| Crystal | Symmetry | Theory | Result |
|---|---|---|---|
| K4IO5 | I4 | r2SCAN meta-GGA | density-of-states mass of conduction electrons 4.0 m_e; electron effective density of states (Nc) at 300 K 2e+20 cm⁻³; spacing of the two lowest conduction bands in the spin channel of the CBM 3.13 eV; effective mass of holes 29 m_e; valence-band density-of-states effective mass 21 m_e; Nv at 300 K 2.3e+21 cm⁻³ |
| intermetallic Sc4NiPt2Zn | R-3m | r2SCAN meta-GGA | nickel electric field gradient (Vzz) 0.32 ×10²¹ V/m²; Ni quadrupolar asymmetry parameter ηQ 0.00; abs(CQ) for Ni 1.26 MHz; highest ν_NQR(Ni) 0.632 MHz; zinc electric field gradient (Vzz) -0.48 ×10²¹ V/m²; Zn quadrupolar asymmetry parameter ηQ 0.00 |
| lanthanum zinc germanide (La2Zn2Ge) | C2/m | r2SCAN meta-GGA | La 5d orbital occupancy per atom 2.5; barycentre of the filled part of the La 5d band referenced to the Fermi energy -1.86 eV; La 4f orbital occupancy per atom 0.2; barycentre of the filled part of the La 4f band referenced to the Fermi energy -1.40 eV; Zn 3d orbital occupancy per atom 9.9; barycentre of the filled part of the Zn 3d band referenced to the Fermi energy -7.38 eV |
| LaGa6 | P4/nbm | r2SCAN meta-GGA | reflectance dip wavelength 460 nm; dip reflectance 59 % |
| intermetallic NiCuZnGa | P4mm | r2SCAN meta-GGA | E_form -0.20 eV per atom |
| tantalum aluminum boride (Ta10Al6B) | P-31m | r2SCAN meta-GGA | abs(CQ) for B 0.233 MHz; highest ν_NQR(B) 0.116 MHz |
| CuNiSnS4 | Imma | r2SCAN meta-GGA | average Bader charge of Cu 0.62 e; average Bader charge of Ni 0.83 e; average Bader charge of Sn 1.69 e; average Bader charge of S -0.78 e |
| rubidium neptunium fluoride (RbNpF6) | R-3 | r2SCAN meta-GGA | density-of-states mass of conduction electrons 37 m_e; electron effective density of states (Nc) at 300 K 5.6e+21 cm⁻³; spacing of the two lowest conduction bands in the spin channel of the CBM 0.00 eV; spin splitting between the conduction band edges 0.47 eV; valence-band density-of-states effective mass 27 m_e; Nv at 300 K 3.4e+21 cm⁻³ |